First-principles data

Compound; Case; Method; Remark; Result
Si–O bond-breaking step in the wet etching of SiO₂ (modeled by the Si(OSiH₃)₂(OH)-OSiH₃ cluster) by aqueous HO₂⁻ with retention of the etchant's O–O bond; 3 further explicit waters, etchant at 1 mol/L, associative path; ωB97M-V/C-PCM//B3LYP-D4; this method missed its lab check; "ΔG‡(25 °C, largest rise from reactants or any earlier minimum) 61.0 kJ mol⁻¹; common logarithm of the transition-state theory (TST) rate per bond per second in 1 molar etchant at 25 °C 2.1"
the gas-phase ion-pair formation e⁻ + B2Br4 → BBr2⁺ + BBr2⁻ + e⁻; parent molecule: diboron tetrabromide; ωB97M-V//ωB97X-D3(BJ); not checked against measurements; thermochemical reaction threshold ΔE(0 K) 9.76 eV
splitting of Zn(C₂H₅)F* into co-products ZnF* and C₂H₅* on the (111) face of rhodium; -; RPBE//rev-vdW-DF2; the saddle is mainly another motion than the bond's breaking; "ETS − EIS, with the adsorbed reactant as initial state 0.34 eV; ETS relative to the gas-phase reactant 0.02 eV"
silanol-terminated SiO₂ (α-cristobalite, (101) face) with 4.9 single ≡Si–OH sites per nm²; "C atom (in C3H9O3Si; bonded to 3 H and O) of the adsorbed product of the step O-SiMe3* + O3 → O-SiMe2(OOOMe)* (earlier: SiMe3(NMe2) binds at O-H and loses NMe2 as HNMe2), coverage 0.61 per nm²"; PBEsol ΔSCF on r2SCAN+rVV10 geometries; "its lab check passed, but had no case like this; the product may have lower forms"; C 1s XPS binding energy referred to the vacuum level of the surface before adsorption and calibrated to a single measured peak 292.41 eV
silicon (100) surface in the 2×1 reconstruction with one hydrogen atom bonded to each dimer atom; "C atom (in C6H10; bonded to 2 H and 2 C; one of 2 alike) of reacted 3-hexyne (inserted into a surface Si-Si bond), coverage 0.85 per nm²"; PBEsol ΔSCF on r2SCAN+rVV10 geometries; "not checked against measurements; other products may be lower"; core-level C 1s binding-energy shift (relative to C bonded to 2 H and 2 C in gaseous hexyne) -1.75 eV
a-In₂O₃; "In atom (neighbours O at 2.09, 2.12, 2.20 and 2.20 Å; H at 1.73 Å; nearest metal In at 3.07 Å; 1.73 Å from the defect) at interstitial H (charge -1; as H on metal; nearest metals In at 1.7 Å, In at 2.0 Å, In at 3.0 Å, In at 3.1 Å and In at 3.1 Å)"; HSE06 on r2SCAN geometries; "such values missed their lab check, which had only other elements; a learned potential made the glass; usually not the lowest form at this charge; includes a lasting rearrangement of the glass"; "quadrupole coupling constant C_Q of ¹¹⁵In -200 MHz; asymmetry parameter of the nuclear quadrupole interaction 0.07"
a 6-atom Nb cluster on monolayer MoS2; lowest form found, unreacted with the surface; HSE06+D3(BJ)//r2SCAN+rVV10; "the same calculation in r2SCAN+rVV10 missed its lab check; rests on an intact structure that is metastable against reacting with the surface"; energy required to break up into separate 4- and 2-atom clusters on the surface 3.27 eV
a-HfO₂ with OH coverage of 6.7 nm⁻²; Zr atom (bonded to 4 N, and to O of the surface) of intact adsorbed Zr(NMe2)4, coverage 0.84 per nm²; r2SCAN+rVV10; "one small patch, and a learned potential made the glass; at best metastable, as a reacted form is lower; a bond of the surface opens"; "minimum Zr–N bond length 2.06 Å; largest bonded Zr–N distance 2.29 Å; adsorbate–surface Zr–O bond length 2.16 Å; Δz above the uppermost heavy atom of the adsorbate-free surface 1.8 Å"